Calculated properties

- wurtzite AlN (space group P63mc), complex formed by Mg on the Al site and Y on the Al site, charge +1, spin 1, about C1 symmetry, nucleus: Al with 4 N at 1.86 to 1.94 Å, 4.69 Å from the atom with the most spin: r²SCAN on HSE06 geometries ²⁷Al nuclear quadrupole coupling constant (NQCC) 8.32 MHz, Voronoi spin population of the atom -0.001 electrons
- corundum (Al2O3), complex formed by Ca on the Al site and Si on the Al site, charge +1, spin 1/2, about C1 symmetry, nucleus: Al with 6 O at 1.80 to 2.18 Å, 2.18 Å from the atom with the most spin: PBEsol on HSE06 geometries ²⁷Al nuclear quadrupole coupling constant (NQCC) -6.94 MHz, Voronoi spin population of the atom -0.002 electrons